r2SCAN+rVV10 predicts that HCl/TiO2(110) (rutile, 1.7 molecules nm⁻² adsorbed on the clean surface) (1.15 nm² slab cell) (remark: sensitive to the slab's thickness) has a mean net atomic charge (Bader) of added Cl with 1 Ti neighbours of -0.58 e and a r(Cl-Ti), average bond length for added Cl atoms bonded to 1 Ti of 2.271 Å.
transition-state theory on CCSD(T)//PBE0-D3(BJ) predicts that the gas-phase reaction MgEt2 → MgHEt + C2H4 (remark: not checked against measurements) has a lg(k∞/s⁻¹) at T = 200 °C of -2.8, a lg(k∞/s⁻¹) at T = 300 °C of -0.1 and a lg(k∞/s⁻¹) at T = 400 °C of 1.9.